Computed values

r2SCAN meta-GGA gives the (100) facet of calcium zinc tin oxide Ca8Zn7SnO16 [Cm] an E_surf of 0.73 J/m^2. DFT (PBEsol) gives the (110) facet of Sr-Ni-Sn compound SrNi4Sn2 [I4/mcm] (without spin polarization) an E_surf of 1.23 J/m^2. r2SCAN meta-GGA predicts that the (010) facet of potassium silver bismuth chloride KAgBiCl5 [C2/c] has an E_surf of 0.16 J/m^2. r²SCAN+rVV10 gives the Ge5SeS4(31-2) surface [C2/m] an E_surf of 0.31 J/m^2.